First-principles data

Calculations on Al2Ca2Ge2Te [No. 194] with HSE06 hybrid DFT yield a computed Eg of 0.2 eV.

With DD-r2SCANH with spin-orbit coupling, we obtain for Ca6Ga2As2Se5 [P63/mmc] a computed Eg of 1.6 eV.